Calculated properties

NbFeGa (space group P-62m) | DFT-r2SCAN | heat of formation: -0.16 eV/atom